GGA-PBE run on Na4CdTl3 (space group P-4m2), -2% biaxial strain in the (100) plane finished: average volume per atom = 26.6 Å³ per atom
GGA-PBEsol run on TiNbP2 (space group P-6m2, No. 187), at 6 GPa finished: average volume per atom = 18.0 Å³ per atom